Computed values

* Li$_2$GaAlTe$_4$ in I$\bar{4}$: r2SCAN+rVV10 electrons per atom (filled shells, Te 5p) 4.6, band centre from the valence band top (filled shells, Te 5p) -1.77 eV
* Yb2Cr2C3 in C2/m: DFT (r2SCAN) electrons per atom (filled shells, Yb 5d) 1.7, electrons per atom (filled shells, Yb 4f) 13.6, band centre from the Fermi level (filled shells, Yb 4f) -0.43 eV, electrons per atom (filled shells, Cr 3d) 5.0, band centre from the Fermi level (filled shells, Cr 3d) -2.89 eV, electrons per atom (filled shells, C 2p) 3.2
* TiTaGe$_2$Sb$_2$ in P4mm: DFT (r2SCAN) electrons per atom (filled shells, Ge 4p) 2.8, band centre from the Fermi level (filled shells, Ge 4p) -3.92 eV, electrons per atom (filled shells, Sb 5s) 1.6, band centre from the Fermi level (filled shells, Sb 5s) -9.61 eV, electrons per atom (filled shells, Sb 5p) 3.4, band centre from the Fermi level (filled shells, Sb 5p) -3.39 eV
* TiCoRuZn in F$\bar{4}$3m: DFT (r2SCAN) electrons per atom (filled shells, Zn 3d) 9.9, band centre from the Fermi level (filled shells, Zn 3d) -6.84 eV
* La$_2$Ni$_5$Pt$_5$ in Pmmm: DFT (r2SCAN) electrons per atom (filled shells, Pt 5d) 9.0, band centre from the Fermi level (filled shells, Pt 5d) -3.65 eV
* RbTl2GaF6 in P21/c: DFT (r2SCAN) electrons per atom (filled shells, Ga 4s) 0.4, band centre from the valence band top (filled shells, Ga 4s) -5.35 eV, electrons per atom (filled shells, Ga 4p) 0.6, band centre from the valence band top (filled shells, Ga 4p) -3.62 eV, electrons per atom (filled shells, F 2p) 5.6, band centre from the valence band top (filled shells, F 2p) -2.21 eV
* Mg2Pd3Zn in Cmmm: DFT (r2SCAN) electrons per atom (filled shells, Pd 4d) 9.6, band centre from the Fermi level (filled shells, Pd 4d) -3.34 eV, electrons per atom (filled shells, Zn 3d) 10, band centre from the Fermi level (filled shells, Zn 3d) -7.42 eV
* La3AsO6 in Cmc21: DFT (r2SCAN) electrons per atom (filled shells, La 5d) 1.1, band centre from the valence band top (filled shells, La 5d) -2.61 eV, electrons per atom (filled shells, La 4f) 0.2, band centre from the valence band top (filled shells, La 4f) -1.74 eV, electrons per atom (filled shells, As 4s) 1.3, band centre from the valence band top (filled shells, As 4s) -7.17 eV
* Nb$_5$Pd in Cmmm: DFT (r2SCAN) electrons per atom (filled shells, Nb 4d) 4.2, band centre from the Fermi level (filled shells, Nb 4d) -1.90 eV, electrons per atom (filled shells, Pd 4d) 9.1, band centre from the Fermi level (filled shells, Pd 4d) -3.93 eV
* Ca$_3$MgBr$_6$Cl$_2$ in C2/m: r2SCAN+rVV10 electrons per atom (filled shells, Br 4p) 5.7, band centre from the valence band top (filled shells, Br 4p) -1.34 eV, electrons per atom (filled shells, Cl 3p) 5.8, band centre from the valence band top (filled shells, Cl 3p) -1.93 eV
* La$_2$CuAl in Imm2: DFT (r2SCAN) electrons per atom (filled shells, La 5d) 2.4, band centre from the Fermi level (filled shells, La 5d) -1.59 eV, electrons per atom (filled shells, La 4f) 0.2, band centre from the Fermi level (filled shells, La 4f) -1.19 eV, electrons per atom (filled shells, Cu 3d) 9.7, band centre from the Fermi level (filled shells, Cu 3d) -3.17 eV
* NH$_4$Fe(HCO$_2$)Cl$_2$ in C2/c: r2SCAN+U+rVV10 electrons per atom (filled shells, N 2p) 4.2, band centre from the valence band top (filled shells, N 2p) -8.49 eV, electrons per atom (filled shells, H 1s) 0.5, band centre from the valence band top (filled shells, H 1s) -8.26 eV, electrons per atom (filled shells, Fe 3d) 6.2, band centre from the valence band top (filled shells, Fe 3d) -3.34 eV
* Sc$_2$Co$_3$Ga$_9$ in C2/c: DFT (r2SCAN) electrons per atom (filled shells, Ga 4p) 2.2, band centre from the Fermi level (filled shells, Ga 4p) -3.93 eV
* Tl3Cr2PaS6 in C2/m: DFT (r2SCAN) electrons per atom (filled shells, Pa 5f) 1.7, band centre from the Fermi level (filled shells, Pa 5f) -2.68 eV, electrons per atom (filled shells, S 3p) 4.5, band centre from the Fermi level (filled shells, S 3p) -3.96 eV
* Sr3PN in Pm-3m: r2SCAN+rVV10 electrons per atom (filled shells, P 3p) 4.8, band centre from the valence band top (filled shells, P 3p) -1.69 eV, electrons per atom (filled shells, N 2p) 4.9, band centre from the valence band top (filled shells, N 2p) -1.31 eV
* La$_2$IrPdSi$_4$ in Amm2: DFT (r2SCAN) electrons per atom (filled shells, La 5d) 2.3, band centre from the Fermi level (filled shells, La 5d) -2.59 eV, electrons per atom (filled shells, La 4f) 0.2, band centre from the Fermi level (filled shells, La 4f) -1.92 eV, electrons per atom (filled shells, Ir 5d) 8.1, band centre from the Fermi level (filled shells, Ir 5d) -3.31 eV